First-principles data

LAK on r2SCAN geometries gives an O atom (neighbours In at 2.10 Å (which has 6 O), Zn at 2.17 Å (5 O), In at 2.29 Å (5 O), In at 2.35 Å (4 O); 2.88 Å from the defect) at an O vacancy (charge +1; the missing O was bonded to 2 In and 2 Zn; nearest metals In at 2.3 Å, In at 2.3 Å, Zn at 2.7 Å, Zn at 3.1 Å and In at 3.7 Å) in amorphous In-Ga-Zn oxide (In:Ga:Zn = 2:1:2) (remark: not checked against measurements; a learned potential made the glass; it may ionize in a larger cell; this form is never the stable one in HSE06) a contact hyperfine parameter for O-17 of -78.0 MHz, a smallest-magnitude ¹⁷O A-tensor principal component of -69.0 MHz, a ¹⁷O hyperfine tensor eigenvalue of second-largest magnitude of -70.0 MHz and a largest-magnitude principal value of the ¹⁷O hyperfine tensor of -94.0 MHz.

harmonic transition-state theory on RPBE//rev-vdW-DF2 predicts that the reaction RuCp2* → Ru(cyclo[CCHCHCHCH])(Cp)* + H* on Ru(0001) precovered with 3.8 NH per nm² (1.59 nm² surface supercell) (remark: may be too fast, as any rise to the separated fragments isn't counted; the reactant is unbound in this method, so this means little) has a base-10 logarithm of the forward reaction rate constant in s⁻¹ at 200 °C of 3.6, a base-10 logarithm of the forward reaction rate constant in s⁻¹ at 300 °C of 5.2 and a base-10 logarithm of the forward reaction rate constant in s⁻¹ at 400 °C of 6.3.

LAK ΔSCF on r2SCAN geometries gives an O atom (neighbours Ga at 1.86 Å (which has 4 O), In at 2.15 Å (6 O), In at 2.16 Å (5 O); 2.57 Å from the defect) at interstitial H (charge -1; as H on metal; nearest metals Zn at 1.7 Å, Ga at 1.7 Å, Ga at 3.1 Å, In at 3.4 Å and In at 3.4 Å) in non-crystalline InGaZnO4 (remark: not checked against measurements; a learned potential made the glass; usually not the lowest form at this charge; includes a lasting rearrangement of the glass; without the cell's charged background, about 0.2 eV higher per unit of positive charge) an EB(O 1s) − ⟨EB(O 1s, defect-free film)⟩ of -0.39 eV.

DFT-HSE06 predicts that a Mo interstitial defect (Mo_{i}) in Si (elemental silicon) (minimum-energy configuration at every charge state) has a (+1/0) charge transition level above the VBM at -1.5% hydrostatic volume change of 0.278 eV, a (+1/0) charge transition level above the VBM at +1.5% hydrostatic volume change of 0.319 eV, a charge transition level ε(+1/0) relative to the VBM at -2% biaxial strain in the (001) plane, most favorable defect orientation of 0.173 eV, a charge transition level ε(+1/0) relative to the VBM at +2% biaxial strain in the (001) plane, most favorable defect orientation of 0.169 eV, a CTL (+1/0) from the valence band edge at -1% strain, [110] uniaxial loading, most favourable orientation of 0.217 eV and a CTL (+1/0) from the valence band edge at +1% strain, [110] uniaxial loading, most favourable orientation of 0.269 eV.

rev-vdW-DF2//r2SCAN+rVV10 predicts that the reaction SiH2Cl* → SiH2* + Cl* (decomposition of an adsorbed fragment; the group's Cl moves to a surface Si atom that is three or more bonds from its site, and its Si atom bonds to a surface Si atom that is two bonds from its site) at the two atoms of one dimer (Si-SiH2Cl and Si-Cl) on otherwise clean Si(001)-2×1, with one P atom just under the site (2.36 nm² cell) (remark: not checked against measurements; its electronic state is in doubt) has a reaction energy to the product at the most stable site found of -1.02 eV.

r2SCAN-D4//ωB97X-D3(BJ) predicts that gaseous SiCl2BrI (name: bromodichloroiodosilane) (remark: this method's mean absolute error is over its lab check's limit) has a vertical ionization energy of 9.72 eV.

harmonic transition-state theory on optB88-vdW//rev-vdW-DF2 gives bond scission in Co(CO)3* giving Co(CO)2* and CO* on the Si-terminated (111) facet of CoSi2 bearing 16.1 Si adatoms per nm² (1.12 nm² surface supercell) (remark: the same calculation in rev-vdW-DF2 missed its lab check on clean surfaces' barriers) a base-10 logarithm of the forward reaction rate constant in s⁻¹ at 200 °C of 9.9, a base-10 logarithm of the forward reaction rate constant in s⁻¹ at 300 °C of 10.4, a base-10 logarithm of the forward reaction rate constant in s⁻¹ at 400 °C of 10.8 and a log10 of the reverse rate constant in s⁻¹ at 300 °C, per site at unit coverages of 9.5.

scalar-relativistic r2SCAN predicts that an isolated pair of neutral B and Fe atoms (lowest electronic state found, spin-unrestricted) has a ⟨S^2⟩ at 1.4 Å separation of 3.88 and a ⟨S^2⟩ at 1.5 Å separation of 3.96.